Computed values

We ran hybrid DFT (HSE06) on Os2Ru2GeSn3 (space group P1) (remark: doubtful: it includes the strain energy of another functional's geometry) and found that its alloy formation enthalpy from the R3 parent compounds Ru4GeSn3 and Os4GeSn3 is -9.686 meV per atom.